Crystal  Symmetry  System  Theory  Remark  Result
beta-Ga2O3  C2/m  Al on Ga's site next to a vacancy of O, on the O site with 3 Ga neighbours at a mean 1.91 Å and the Ga site with 6 O neighbours at a mean 2.00 Å, net spin 0 μB at charge +2 and 1 μB at charge +1, in a metastable form at charge +2  DD-r²SCAN  one charge is never the lowest (negative U); the pair isn't bound at some charges; one vibration describes it poorly; from an extrapolated curve; such values missed their lab check  Huang Rhys factor (charge +1, from the geometry of charge +2) 90
product complex of the gas-phase abstraction TaH3Cp2 + Cl → TaH2Cp2 + HCl  -  doublet spin state  ωB97M-V//ωB97X-D3(BJ)  not checked against measurements; strong spin-orbit coupling is left out  enthalpy at 298 K relative to the separated reactants -202.7 kJ/mol
N on O's site with added H near the interface of amorphous Al2O3 on amorphous InGa3Zn2O8  -  0.2 Å into the amorphous InGa3Zn2O8 from interface 1  HISS  one site in one model; a metastable level in HSE06; the passivant doesn't stay bonded at the defect; includes a wider rearrangement of the stack; its depth differs with its charge; the same calculation in HSE06 missed its lab check  transition level above valence band of amorphous InGa3Zn2O8 (+2/+1) 2.69 eV
α-cristobalite SiO<sub>2</sub>(101) with 4.9 Q³ silanols/nm²  -  S atom (in ClHSSb; bonded to H and Sb; accepting an H bond from O) of the adsorbed product of the step O-SbCl2* + H2S → O-SbCl(SH)* + HCl (earlier: SbCl3 binds at O-H and loses Cl as HCl), adsorbed at a surface density of 0.61 × 10¹⁴ per cm²  r²SCAN ΔSCF on r²SCAN+rVV10 geometries  not checked against measurements; the product may have lower forms  initial-state part of the S 2p3/2 shift (relative to S bonded to 2 H in gaseous H2S) 0.39 eV
gas-phase reaction Sr(C5Me5)2 + HF → Sr(C5Me5)F + C5Me5H  -  -  transition-state theory on PBE0-D3(BJ)  not checked against measurements; the saddle lies below the separated products; the reactants first form a complex; the barrier from the reactants' complex may be much higher; at the collision or kT/h limit  log10 of the rate per molecule in s⁻¹ under 100 Pa of the co-reactant (300 °C) 6.9
RuO(CH2CHCHCH2) adsorbed on Ru(10-15) precovered with 8.9 O per nm²  -  1.35 nm² cell  rev-vdW-DF2  the layer rearranges into a higher form than its reference, and a lower one may exist; the search may have missed a lower arrangement of the layer  shortest bond from adsorbate Ru to surface Ru 2.47 Å; shortest bond from adsorbate C to surface Ru 2.19 Å; shortest bond from adsorbate O to surface Ru 2.01 Å; longest C-C bond length within the adsorbate 1.45 Å; longest Ru-C bond length within the adsorbate 2.28 Å; Ru-O bond length within the adsorbate 1.97 Å
bare Mo(110)  -  band of the umbrella of CH3 bonded to N (2 modes per cell) at the reacting site before the step NMe2* + H* → HNMe2 (earlier: HNMe2 dissociates at a bond to H), 1.1 nm² cell  r²SCAN+rVV10  not checked against measurements  infrared intensity (per cell, field normal to the surface) 0.9 km/mol
diamond cubic silicon  -  native Si interstitial next to a substitutional Sb impurity (Si<sub>i</sub>–Sb<sub>Si</sub>), net magnetization 1 μB (q = 0), 0 μB (q = -1)  HISS  it has rearranged away from the named sites; this method missed its lab check  transition level above valence band (0/-1) 1.06 eV; transition level below conduction band (0/-1) 0.36 eV
non-centrosymmetric orthorhombic Pca21 HfO<sub>2</sub> co-substituted with N on 1.56% of the anion positions and F on 1.56% of the anion positions  -  uniform P → −P switching, polar ↔ spacer layer conversion, unstressed Hf<sub>32</sub>O<sub>62</sub>NF cell  r²SCAN+rVV10  -  mean travel of the anions relative to the cations 0.566 Å; effective charge of an anion over its travel -1.94 e
AlN:Mg,Hf (16.7 and 16.7 cat%, respectively), layered hexagonal structure with the layers fixed flat  -  epitaxially strained to the (0001) plane of the wurtzite phase at -1% biaxial strain, single Al<sub>32</sub>Mg<sub>8</sub>Hf<sub>8</sub>N<sub>48</sub> SQS  HSE06 on r²SCAN+rVV10 geometries  this method missed its lab check  theoretical band gap (counting any defect levels) 1.95 eV
hydroxylated rutile SnO2(110), with 4.7 terminal OH and 4.7 bridging OH per nm²  -  ordered monolayer of the silanetriol C18H40O3Si (O-H* + R-Si(OH)3 → O-Si(OH)2R* + H2O, R = octadecyl)  BEEF-vdW on rev-vdW-DF2 geometries  not checked against measurements; sensitive to the slab's thickness; the silanes aren't cross-linked; a small difference, which magnifies errors  reaction energy per added molecule (on going from 3.11 to 4.66 per nm², negative if favourable) -0.4 eV
interstitial oxygen near the interface between amorphous HfO<sub>2</sub> and the underlying amorphous In<sub>3</sub>GaZn<sub>2</sub>O<sub>8</sub>  -  site 4.3 Å deep on the a-In<sub>3</sub>GaZn<sub>2</sub>O<sub>8</sub> side of interface 2, coordination 1 In + 2 O for q = +2, 3 In + 1 Zn for q = -2  HISS  one site in one model; a metastable level in HSE06; the glass itself may hold the carrier; its depth differs with its charge; the same calculation in HSE06 missed its lab check  transition level above valence band of amorphous In3GaZn2O8 (+1/0) 0.73 eV
a single Zr adatom on Cu(111)  -  -  transition-state theory on PBEsol with r²SCAN+rVV10's prefactor  the same calculation in r2SCAN+rVV10 missed its lab check on barriers; functionals disagree on its spin; only a scale, as the barrier is under 3 kT  rate per path of hopping in the easiest direction (25 °C) 3.7e+11 s⁻¹; rate per path of hopping in the easiest direction (100 °C) 4.9e+11 s⁻¹; rate per path of hopping in the easiest direction (250 °C) 6.7e+11 s⁻¹; rate per path of hopping in the easiest direction (400 °C) 7.9e+11 s⁻¹
gas-phase reaction Si(CH<sub>3</sub>)<sub>2</sub>(OH)<sub>2</sub> + H<sub>2</sub>O → Si(CH<sub>3</sub>)(OH)<sub>3</sub> + CH<sub>4</sub>  -  -  transition-state theory with Eckart tunneling on CCSD(T)//ωB97X-D3(BJ)  the same calculation in ωB97M-V missed its lab check on rates  log10 of the rate constant in cm³ molecule⁻¹ s⁻¹ (100 °C, high-pressure limit) -38.9; log10 of the rate constant in cm³ molecule⁻¹ s⁻¹ (200 °C, high-pressure limit) -33.9; log10 of the rate constant in cm³ molecule⁻¹ s⁻¹ (300 °C, high-pressure limit) -30.5; log10 of the rate constant in cm³ molecule⁻¹ s⁻¹ (400 °C, high-pressure limit) -28.1
2H-aluminum nitride  -  Y incorporated on the Al sublattice next to Ga incorporated on the Al sublattice (Y<sub>Al</sub>–Ga<sub>Al</sub>), charge +1, spin 1/2, about C1 symmetry, nucleus: Y with 5 N at 2.14 to 2.85 Å, part of the defect, 2.2 Å from the atom with the most spin  r²SCAN on HSE06 geometries  -  net spin on the atom (in its Voronoi cell) 0.050 electrons
a 4-layer stack of GaS in AbbA CaaC AbbA BccB stacking  -  sites lettered from the bottom, anions in capitals  rev-vdW-DF2  not checked against measurements  spacing between the facing atomic planes of layers 1 and 2 (from the bottom) 3.136 Å; spacing between the facing atomic planes of layers 2 and 3 (from the bottom) 3.131 Å; spacing between the facing atomic planes of layers 3 and 4 (from the bottom) 3.136 Å
pristine (100)-oriented Si<sub>0.5</sub>Ge<sub>0.5</sub> surface with p(2×2)-ordered asymmetric dimers  -  one impact of a neutral 50 eV Ar atom, projectile launched perpendicular to the surface, aimed to miss top-layer germanium by 0.80 Å and germanium 1.5 Å deep by 1.81 Å, 0 K substrate, depths taken from the highest host atom, negative above it  r²SCAN molecular dynamics  one trajectory, not a mean  kinetic energy of the slab (at 24.1 fs) 18.92 eV; kinetic energy of the slab (at 30.4 fs) 22.60 eV; kinetic energy of the slab (at 42.5 fs) 22.76 eV; kinetic energy of the slab (at 75.5 fs) 32.66 eV; kinetic energy of the slab (at 198.7 fs) 14.80 eV; kinetic energy of the slab (at 276.7 fs) 13.78 eV
hexagonal silicon carbide (SiC)  #186  Na_i at the Si-terminated core of the 90° Shockley partial of a basal-plane dislocation, 4H polytype, Burgers vector 1/3⟨1-100⟩, line along ⟨11-20⟩, glide plane (0001), core structure: glide set, with the single-period reconstruction, one defect per 12.3 Å of line  r2SCAN meta-GGA  -  distance from Na to its nearest atom (at the core, charge +1) 2.17 Å; Löwdin charge of Na (at the core, charge +1) 0.80 e; distance of its best site from the core's centre (charge +1) 2.5 Å; excess Voronoi volume of its best site in the clean core (charge +1) 2.8 %
the reaction CNH2* → CNH* + H* on Al-terminated Ni2Al3(10-11)  -  -  harmonic transition-state theory on optB88-vdW//rev-vdW-DF2  the same calculation in rev-vdW-DF2 missed its lab check on barriers  log10 of the forward rate constant in s⁻¹ (200 °C) -2.2; log10 of the forward rate constant in s⁻¹ (300 °C) 0.5; log10 of the forward rate constant in s⁻¹ (400 °C) 2.5; log10 of the backward rate constant in s⁻¹ (300 °C, per site at unit coverages) -2.0
wurtzite gallium(III) nitride  -  F incorporated on the N sublattice next to As incorporated on the N sublattice (F<sub>N</sub>–As<sub>N</sub>), charge +2, Cs symmetry, atom: the defect's F, with 4 Ga as neighbours  r2SCAN meta-GGA  -  single-atom (Einstein) wavenumber (stiffest axis, with all other atoms held) 273 cm-1; single-atom (Einstein) wavenumber (middle axis, with all other atoms held) 230 cm-1; single-atom (Einstein) wavenumber (softest axis, with all other atoms held) 201 cm-1; single-atom (Einstein) wavenumber (stiffest axis, with all other atoms held, 72-site cell, one k-point) 269 cm-1
amorphous In-Ga-O with In:Ga = 2:1  -  H atom (of a hydroxyl; nearest O at 0.983 and 1.82 Å; its O has Ga at 1.93 Å (which has 5 O), In at 2.21 Å (6 O), Ga at 2.34 Å (5 O)) at interstitial H (charge +1; as a hydroxyl; nearest metals Ga at 2.4 Å, In at 2.6 Å, Ga at 2.8 Å, Ga at 2.9 Å and In at 3.0 Å)  r2SCAN meta-GGA  such values missed their lab check, which had only other elements; a learned potential made the glass  quadrupole coupling C_Q of ²H 0.237 MHz; field-gradient asymmetry η 0.09
bare θ-TaN(0001), ending in Ta  -  surface Ta atom (bonded to 3 N, and to 2 Cl of the adsorbate; level with the adsorbate-free surface's top heavy atom; one of 2 alike) beside reacted MoCl5 (split into Cl2Mo (on Ta) and 3 × Cl (on Ta)), adsorbed at a surface density of 1.12 × 10¹⁴ per cm²  r²SCAN ΔSCF on r²SCAN+rVV10 geometries  its lab check passed, but had no case like this; the surface is metastable, as it has a lower form; its calibration, in a metal, may not carry over; other products may be lower  core-level Ta 4f7/2 binding energy (from the Fermi level, calibrated to one measured line) 23.11 eV
free-standing TiO<sub>2</sub> in the rutile structure (P42/mnm, (110) slab, thickness = 6 cation layers)  -  2×1, no adsorbates, 2 Y_Ti + 1 V_O / 38 Å², dopants in the outermost cation layer  one-shot HSE06 on r²SCAN+rVV10 orbitals and geometries  not checked against measurements; includes a lasting rearrangement of the host; one-shot gaps come out too wide in this compound; the k-mesh can miss a band edge  electron affinity (face near the dopants) 3.81 eV; electron affinity (far face) 4.40 eV; theoretical band gap (counting any surface states) 3.87 eV
Al4Sb3As  P-43m  Ta on Al's site, an ordered alloy, with the pure elements as reservoirs  rev-vdW-DF2 with HSE06 band edges  not checked against measurements  formation energy with Fermi level in mid gap 3.19 eV; most stable charge with Fermi level in mid gap 1 e
cubic gallium(III) phosphide (GaP)  #216  Ni substituting for Ga at the P core of the Lomer edge dislocation, Burgers vector 1/2⟨110⟩, line along ⟨110⟩, glide plane (001), core structure: 5/7 ring, one defect per 15.4 Å of line  HSE06 on r²SCAN geometries  the same calculation in r2SCAN missed its lab check in Si; may be much too strong, as the cell's other dislocations add to the shear; includes the potential of a charged line, which depends on the cell; the crystal between the cell's cores is strongly sheared  binding energy to the dislocation (positive if they attract, charge -1) 0.87 eV; binding energy to the dislocation (positive if they attract, charge -2) 1.36 eV
amorphous InGaZnO4 of low density (5.24 g/cm³)  -  15 O atoms (those within 4 Å of the defect) at an O vacancy holding one H (charge -1; as H on metal; the missing O was bonded to 2 In and 1 Zn; nearest metals In at 1.5 Å, In at 1.8 Å, Zn at 2.1 Å, Ga at 3.3 Å and Zn at 3.5 Å)  r2SCAN meta-GGA  not checked against measurements; a learned potential made the glass; it may ionize in a larger cell; metals trap two of the electrons, and in HSE06 such forms are almost never as stable as charge +1; without the cell's charged background, about 0.2 eV higher per unit of positive charge  mean initial-state O 1s binding-energy shift (relative to the same atoms without the defect) 0.01 eV
gas-phase Ti(CH<sub>3</sub>CH(CH<sub>3</sub>)O)4 + N<sub>2</sub>H<sub>4</sub> → Ti(CH<sub>3</sub>CH(CH<sub>3</sub>)O)3(NH<sub>2</sub>NH) + CH<sub>3</sub>CH(CH<sub>3</sub>)OH  -  -  transition-state theory with Eckart tunneling on PW6B95-D3(BJ)//ωB97X-D3(BJ)  the same calculation in ωB97M-V missed its lab check on rates  log10 of the rate constant in cm³ molecule⁻¹ s⁻¹ (100 °C, high-pressure limit) -21.5; log10 of the rate constant in cm³ molecule⁻¹ s⁻¹ (200 °C, high-pressure limit) -20.2; log10 of the rate constant in cm³ molecule⁻¹ s⁻¹ (300 °C, high-pressure limit) -19.3; log10 of the rate constant in cm³ molecule⁻¹ s⁻¹ (400 °C, high-pressure limit) -18.7
Al-terminated θ-CuAl<sub>2</sub>(001) precovered with 2.2 hfac per nm², with Al(CH<sub>3</sub>)<sub>2</sub>Cl adsorbed  -  1.83 nm² cell, hfac: hexafluoroacetylacetonate  rev-vdW-DF2  the layer rearranges into a lower form than its reference; the layer has a lower arrangement that the search missed; the search may have missed a lower arrangement of the layer  work function change on adsorption -0.06 eV; highest harmonic wavenumber of the adsorbate 3029 cm-1
surface reaction Rh(hfac)(CO)<sub>2</sub>* -> Rh(CF<sub>3</sub>C(O)CC(CF<sub>3</sub>)O)(CO)<sub>2</sub>* + H* over the (111) facet of Rh precovered with 2.5 CH<sub>3</sub> per nm²  -  1.57 nm² cell, hfac: hexafluoroacetylacetonate  rev-vdW-DF2  the search may have missed a lower arrangement of the layer  C-H distance in the transition state (breaking bond) 1.58 Å; magnitude of the transition state's imaginary frequency (rigid slab) 885 cm-1; net Bader charge on the adsorbate in the transition state -1.03 e; zero-point correction to the forward barrier -0.17 eV
GaAs(110), with one OH on each top Ga and one H on each top As  -  C atom (in C2H5Zn; bonded to 2 H, C and Zn) of the adsorbed product of the step O-H* + ZnEt2 → O-ZnEt* + C2H6, coverage 0.74 per nm²  r²SCAN ΔSCF on r²SCAN+rVV10 geometries  not checked against measurements; the surface is metastable, as it has a lower form; the product may have lower forms  core-level C 1s binding-energy shift (relative to C bonded to 2 H, C and Zn in gaseous ZnEt2) -1.20 eV; initial-state part of the C 1s shift (relative to C bonded to 2 H, C and Zn in gaseous ZnEt2) 0.12 eV; final-state (screening) part of the C 1s shift (relative to C bonded to 2 H, C and Zn in gaseous ZnEt2) -1.32 eV
wurtzite zinc(II) oxide  #186  H at an interstitial site next to Si incorporated on the Zn sublattice (H<sub>i</sub>–Si<sub>Zn</sub>), net magnetization 1 μB (q = +2), 0 μB (q = +1)  r2SCAN meta-GGA  one charge is never the lowest (negative U); the pair isn't bound at some charges; this method missed its lab check  transition level above valence band (+2/+1) 0.30 eV; transition level below conduction band (+2/+1) 0.96 eV
vacuum-separated ZrO<sub>2</sub> (-111) slab containing 6 cation layers and constructed from the monoclinic structure (space group P21/c)  -  bare, doped with 1 N for O and 1 F for O per 44 Å² cell, dopants in the second cation layer  r²SCAN+rVV10  not checked against measurements  shortest distance from F to N 2.54 Å; mean change in the bond vectors far from the dopants 0.01 Å